Simulation summary

r2SCAN run on LiAg4Cu (space group Amm2) (remark: doubtful: the cell and its end members may not have kept one structure) finished: energy of mixing from Ag5Cu and Li5Cu in the Amm2 structure = -57.19 meV/atom
r²SCAN+D3(BJ) run on (001)-oriented ZrLu₂O₅ surface (space group Cmcm, no. 63), 5.4 Å film finished: ionization energy = 4.54 eV
WC run on Ga3AlAs4 (space group P3m1), N substituting for As (site 6 of 8), 1 in 24 finished: calculated gap between filled and empty levels = 0.000 eV
HISS run on (112̄0)-oriented ordered Cd₀.₄Hg₀.₆S₀.₄Te₀.₆ surface (space group R3m, no. 160), 8.8 Å film finished: calculated smallest direct gap = 1.902 eV
r²SCAN+rVV10 run on SnSbTe₃ (space group P1̄, no. 2) finished: density of states within about 0.4 eV of the Fermi level = 0.410 states/eV per atom
optB86b-vdW run on chalcopyrite copper aluminum sulfide, tin incorporated on the copper sublattice, 1 in 10 (remark: doubtful: the moment doesn't fit the electron count, so bands are partly filled on this k-mesh) finished: net spin moment of the cell = 0.848 μB, largest spin moment on one atom = 0.230 μB
SOGGA run on Ga₆N₅Sb (space group Pm, no. 6), neutral gallium vacancy (site 3 of 6), 24-atom cell finished: density of states within about 0.4 eV of the Fermi level = 0.115 states/eV per atom
r²SCAN+rVV10 run on lanthanum vanadate (LaVO₄) (space group P4/nbm, no. 125), (100) surface, 5.7 Å film finished: ionization energy = 7.30 eV
HSE06 run on T′-La2CuO4 (space group I4/mmm), P substituting for O (4-fold site), 1 in 20 finished: substitution energy = 5.67 eV
HSE06 run on (001)-oriented CoI₂O₆ surface (space group P2₁, no. 4), 9.3 Å film finished: ionization energy = 6.78 eV
HSE06 run on AgAlO2 (space group P63/mmc), Au substituting for Ag, 1 in 8 finished: calculated widest gap near the Fermi level = 2.469 eV, calculated gap between filled and empty levels = 2.469 eV; vs experimental value: undoped AgAlO2 (β, cristobalite type): band gap = 2.95 eV
HSE06+D3(BJ) run on ordered BiSbSe₀.₅Te₂.₅ (space group C2/m, no. 12), manganese incorporated on the bismuth sublattice, 1 in 6 (remark: doubtful: it includes the strain energy of another functional's geometry) finished: substitution energy = -0.66 eV
optB88-vdW run on FeNa₄O₃ (space group Cc, no. 9), neutral sodium vacancy (site 4 of 4), 32-atom cell finished: net spin moment of the cell = 15 μB, largest spin moment on one atom = 3.284 μB
HSE06 run on LuCuAl (space group P-62m), (10-10) surface, 12.1 Å film (remark: doubtful: it includes the strain energy of another functional's geometry) finished: surface energy = 1.64 J/m2
r²SCAN+D3(BJ)-ATM run on ZnY₆GeN₈ (space group P4̄2m, no. 111), neutral antisite zinc on the yttrium sublattice (site 3 of 3), 32-atom cell finished: calculated widest gap near the Fermi level = 0.692 eV, calculated gap between filled and empty levels = 0.000 eV
HSE06 run on lithium metazirconate (Li₂ZrO₃) (space group Cmmm, no. 65), (100) surface, 4.2 Å film finished: electron affinity = 1.13 eV